Simulation summary

Q: What does r2SCAN give for a Zn atom (bonded to 4 O; to 5 O without the defect; 2.42 Å from the defect) at an O vacancy holding two H (charge +2; as one H on metal and a hydroxyl; the missing O was bonded to 1 In, 1 Ga and 2 Zn; nearest metals Ga at 1.9 Å, Zn at 2.0 Å, In at 2.6 Å, Ga at 3.3 Å and Zn at 3.5 Å) in a-In–Ga–Zn–O with cation ratio In:Ga:Zn = 1:1:4 (remark: not checked against measurements; a learned potential made the glass; the structure isn't a minimum in HSE06; without the cell's charged background, about 0.2 eV higher per unit of positive charge; with the core hole its sign may differ)?
A: The ΔEB(Zn 1s, initial state) with respect to the pristine-film Zn average is 0.59 eV and the initial-state contribution to the Zn 1s binding energy shift, referenced to the same atom with no defect present is 0.43 eV.